First-principles data

stannite Cu₂HgSiTe₄, Te-site Bi, on 1 of 16 sublattice sites
functional: GAM
remark: doubtful: it includes the strain energy of another functional's geometry
substitution energy: 1.11 eV

BaCu₂P₂ (#129), neutral H interstitial defect, 30-site supercell
functional: r2SCAN
average DOS within approximately ±0.4 eV of the Fermi level: 0.301 states/eV per atom

SnGe7C2 (I-4m2)
functional: PET-OMAD-S (machine-learned potential)
Hill shear modulus: 37.32 GPa
Young's modulus (Voigt–Reuss–Hill average): 97.92 GPa
stiffness matrix element C11: 126.5 GPa
stiffness matrix element C12: 65.60 GPa
stiffness matrix element C13: 65.80 GPa
stiffness matrix element C33: 134.3 GPa

β-SeO₂, Se-site As (site 1 of 2), on 1 of 8 sublattice sites
functional: optB88-vdW
calculated width of the largest electronic gap close to EF: 2.592 eV
calculated E_LUMO − E_HOMO: 0.260 eV

zinc-blende CdTe (#216), Cd-site Mo, on 1 of 16 sublattice sites
functional: r2SCAN
remark: doubtful: a missing or small moment may come from starting with too little spin, or none
a: 6.540 Å
average distance from the dopant site to its 4 nearest neighbors: 2.662 Å
relative change in mean atomic volume: -1.049 %

Hf₅Se₄ (#87), Se-site Br, on 1 of 12 sublattice sites
functional: HSE06
substitution energy: 1.56 eV

BaPt₂GeBi (#11), (100) face, film thickness 4.8 Å
functional: r2SCAN+SOC
specific surface energy: 0.55 J m-2

SrPd₂Al (#166)
functional: r2SCAN
a: 4.347 Å
cell length c: 16.22 Å